Formula, Case, Method, Remark, In 3d5/2 core-level shift with respect to the substrate line [eV]
bare InP(110), "surface In atom (bonded to 3 P, and to F of the adsorbate; 0.3 Å below the adsorbate-free surface's top heavy atom) beside the adsorbed product of the step WF6 → WF5* + F*, coverage 0.68 per nm²", HSE06 ΔSCF on r2SCAN+rVV10 geometries, "its lab check passed, but had no case like this; the product may have lower forms", -0.02